Calculated properties

formula	space group	case	method	result
CaAgAs	F-43m	-	GGA-PBEsol	lowest optical phonon at the zone centre (negative if imaginary) 128.6 cm⁻¹
Sr$_2$LaCu	P4mm, no. 99	-	HSE	lowest optical phonon at the zone centre (negative if imaginary) 47.56 cm⁻¹
Ta$_5$NbCN$_2$	P3m1, no. 156	-	GGA-PBEsol	lowest optical phonon at the zone centre (negative if imaginary) 54.17 cm⁻¹; resistivity from phonons at 300 K (in the basal plane) 23.63 μΩ cm; resistivity from phonons at 300 K (along c) 21.03 μΩ cm; electron-phonon coupling constant λ 0.513; electrons' mean free path at 300 K 5.549 nm
InGaSTe$_2$	Cc, no. 9	-1.5% isotropic strain within the (001) plane	r2SCAN+D3(BJ)-ATM	lowest optical phonon at the zone centre (negative if imaginary) 39.45 cm⁻¹; mean electronic relative permittivity 7.662; long-wavelength refractive index (mean over directions) 2.768
Nb2C	P-3m1	-	CHGNet 0.3.0 (machine-learned potential)	lowest optical phonon at the zone centre (negative if imaginary) 68.03 cm⁻¹
Rh$_2$PdZn$_3$	P4/mmm, no. 123	+1% isotropic strain within the (100) plane	r²SCAN	lowest optical phonon at the zone centre (negative if imaginary) 101.7 cm⁻¹
SrMgAg$_2$Zn$_2$	P$\bar{3}$m1, no. 164	-	HSE	lowest optical phonon at the zone centre (negative if imaginary) 61.54 cm⁻¹
MgAs$_2$	I4$_1$22, no. 98	-	GGA-PBEsol	lowest optical phonon at the zone centre (negative if imaginary) 72.96 cm⁻¹
Sr$_2$CaPbTe$_4$	P2/m, no. 10	-	r²SCAN	lowest optical phonon at the zone centre (negative if imaginary) 41.10 cm⁻¹; mean electronic relative permittivity 7.013; long-wavelength refractive index (mean over directions) 2.648
ZrNb$_5$	C2/m, no. 12	-	r²SCAN	lowest optical phonon at the zone centre (negative if imaginary) 105.3 cm⁻¹
Hf$_2$WB$_2$	P4/mbm, no. 127	-	PET-MAD-S 1.6 (machine-learned potential)	lowest optical phonon at the zone centre (negative if imaginary) 118.5 cm⁻¹
NbTaAl	Imma, no. 74	-	vdW-DF-cx	lowest optical phonon at the zone centre (negative if imaginary) 45.06 cm⁻¹
SrMg$_2$PAs	P3m1, no. 156	-	vdW-DF3-opt1	lowest optical phonon at the zone centre (negative if imaginary) 115.9 cm⁻¹
tetragonal Fe$_2$B	-	-	GGA-PBEsol	lowest optical phonon at the zone centre (negative if imaginary) 165.9 cm⁻¹
HPbSeCl	C2/m	-	r2SCAN+rVV10	lowest optical phonon at the zone centre (negative if imaginary) 31.05 cm⁻¹
Cs$_2$Li$_4$BiSb	Pmm2, no. 25	-	PBEsol+D3(BJ)+SOC	lowest optical phonon at the zone centre (negative if imaginary) 35.83 cm⁻¹